DFT results

the TlPd₂S₃ (0001) surface (space group P3̄m1, trigonal) was studied in r²SCAN+rVV10, where its ionization energy equals 5.14 eV.

Within r2SCAN meta-GGA, Ta₆AsSe₃ (space group P2₁/m, monoclinic) is found to have a volume of 18.5 Å³/atom.